LC-ωPBE-D3(BJ)/SMD//B3LYP-D4 gives the aqueous cleavage of the Si-Si bond of Si(OH)3-SiH2OH (a cluster model of silicon) by HF (3 further explicit waters, etchant at 1 mol/L, associative path) (remark: this method missed its lab check; the change with temperature is unreliable) a log10 of the per-bond transition state theory rate in s⁻¹ at 80 °C in 1 M etchant of -3.4.
r²SCAN+rVV10 predicts that layer-ordered wurtzite AlN with dopants filling adjoining basal planes in succession (Mg on 12.5% and Zr on 12.5% of all cation sites) (stress-free, Al36Mg6Zr6N48 cell) has a volume/cation of 22.48 Å3, a c/a axial ratio of 1.616 and a mean dimensionless internal parameter, u of 0.3799.
one-shot HSE06 on r²SCAN+rVV10 orbitals and geometries predicts that a Pca2_1 HfO2 (011) slab in vacuum (8 cation layers) (polar axis c, 1×2 cell, with 3 × (OH⁻ added on the positive face and H⁺ added on the negative face) per 74 Å² cell) (remark: not checked against measurements; it may have no barrier to the lower form; sensitive to the arrangement of H; only metastable; the k-mesh can miss a band edge) has an Eea relative to the bulk conduction-band edge (positively polarised face) of 2.65 eV and an EA (bulk band edge, negative polar face) of 0.42 eV.
r²SCAN on r²SCAN+rVV10 geometries predicts that intact adsorbed Si2Cl6 on bare a-InGaZnO4 (coverage 0.86 per nm²) (remark: one small patch, and a learned potential made the glass; at best metastable, as a reacted form is lower) has an adsorption-induced vacuum level shift ΔE_vac (relative to the surface without adsorbate) of 0.09 eV.
DFT (r2SCAN) predicts that tin on the tantalum sublattice at the γus configuration for (110) slip by 1/2[1-11] in Ta [Im-3m] (remark: not checked against measurements) has an E_seg at the site nearest the fault plane, negative for binding of -0.050 eV and a change in fault energy per 1% of sites, estimated for a dilute random solid solution of 8.0 mJ/m².
transition-state theory on optB88-vdW//r²SCAN+rVV10 gives the reaction O-H* + HfCl4 → O-HfCl3* + HCl at a full inhibitor layer of butylphosphonic acid (bound by BuPO3H2 + OH* → PC4H10O3* + H2O; 5.4 per nm²), less one molecule per cell, on amorphous Al2O3 with 7.2 OH per nm² (1.11 nm² cell, gas at 10 Pa) (remark: not checked against measurements; from a constrained structure, not a true saddle; one patch of a glass that a learned potential made; the products lie above the transition state; the reference layer relaxed to a lower form; the slab has a lower form; the top may be a constrained point on the way into the layer; with estimated vibrations) a base-10 logarithm of the per-site net rate in s⁻¹ at 150 °C, assuming no competing reactions of -0.9, a base-10 logarithm of the per-site net rate in s⁻¹ at 250 °C, assuming no competing reactions of -0.4 and a base-10 logarithm of the per-site net rate in s⁻¹ at 350 °C, assuming no competing reactions of -0.1.
HSE06 on r²SCAN geometries predicts that an O atom (bonded to 2 Ga and 2 Zn at 1.90 to 2.19 Å) in amorphous Ga-Zn oxide (Ga:Zn = 2:1) (defect-free, quenched sample 1) (remark: such values missed their lab check; a learned potential made the glass) has a nuclear quadrupole coupling constant C_Q of ¹⁷O of -3.84 MHz.
DFT (r2SCAN) predicts that ZnO (hexagonal, P63mc) with 6.25% Al occupancy on the Zn site (2.6×10²¹ cm⁻³) (periodic array of neutral dopants, at the undoped r2SCAN lattice) (remark: the same calculation in HSE06 missed its lab check) has a SOC-induced change in the optical effective mass (undoped host, rigid-band approximation, same electron concentration) of 0.0 %.
RPBE//r²SCAN+rVV10 predicts that initially bare RuAl(110), after adsorbing 16.0 F per nm² (1.00 nm² cell) (remark: a rebuilt layer, which a real surface needn't reach; r2SCAN+rVV10 missed its lab check on level shifts; r2SCAN+rVV10's magnetism here may be an artefact) has a work function Φ of 5.83 eV and a work-function difference, modified minus unmodified surface of 1.25 eV.
r²SCAN on HSE06 geometries predicts that As incorporated on the Si sublattice neighboring a F interstitial (As_Si–F_i) in α-quartz SiO2 [P3_221] (charge -1, spin 1/2, about C1 symmetry, nucleus: O with 2 Si at 1.61 to 1.63 Å, 4.24 Å from the atom with the most spin) (remark: this charge is never the stable one) has a ¹⁷O quadrupole coupling constant of -4.49 MHz and a N↑ − N↓ in the atom's Voronoi cell of 0.012 electrons.
harmonic transition-state theory on r²SCAN+rVV10//rev-vdW-DF2 predicts that Mo(CH2CHCH2)(CO)(a) → Mo(CO)(a) + CH2CHCH2(a) on the molybdenum (321) surface (remark: the same calculation in rev-vdW-DF2 missed its lab check on barriers) has a log₁₀ of the forward rate constant kf (s⁻¹) at 200 °C of 6.4, a log₁₀ of the forward rate constant kf (s⁻¹) at 300 °C of 7.5, a log₁₀ of the forward rate constant kf (s⁻¹) at 400 °C of 8.2 and a 300 °C reverse rate constant per site at unit coverages, log10(k/s⁻¹) of 8.6.
scalar-relativistic r²SCAN gives a two-atom system of uncharged Ba and Pb in free space (lowest electronic state found, positive if the Pb end is positive) a μ at 2.6 Å separation of -6.32 D and a μ at 2.8 Å separation of -7.45 D.
r²SCAN+rVV10 predicts that a top Si atom (originally bonded to 3 N and 1 F) carrying 1 HCOO (the surface has 1 F fewer) on β-Si3N4(0001) slab whose surface carries 6.0 F atoms and 6.0 NH species per nm² (1.50 nm² cell) has a Bader partial charge on the silicon atom of 3.25 e, a total net charge on the ligands (Bader) of -0.86 e, an outward relaxation of the Si atom of 0.01 Å, a d_min(Si–surface) of 1.70 Å and a number of bonds still linking the Si atom to the surface of 3.
r²SCAN-D4//ωB97X-D3(BJ) gives the reactant complex of the gas-phase oxygen transfer Co(CO)2(NO) + N2O → CoO(CO)2(NO) + N2 (singlet) (remark: not checked against measurements; spin-contaminated) a relative enthalpy at 298 K (vs. separated reactants) of -65.5 kJ/mol.
rev-vdW-DF2 on r²SCAN+rVV10 geometries predicts that single K atom on free-standing ML 1T-ZrS2 with a top-bottom S vacancy pair at the shortest possible separation (remark: not checked against measurements; the empty opening is metastable) has an out-of-plane migration barrier through the layer from the landing site of 1.94 eV and a ΔE‡ for passage through the sheet from the most stable site of 2.40 eV.
PBEsol on r²SCAN geometries predicts that one impact of a neutral 25 eV Ar atom on (100) face of Si0.5Ge0.5 with a dimer reconstruction of 2×1 periodicity and one chemisorbed chlorine per dimer atom (incident along the normal, on a line that passes 1.58 Å from Cl 1.9 Å above the top and 1.82 Å from Si 2.5 Å below the top, slab at 0 K, at the moment of the greatest force on the projectile) (remark: not checked against measurements; one trajectory, not a mean) has a relative potential energy (reference: substrate at rest, projectile far from the surface) of 5.57 eV.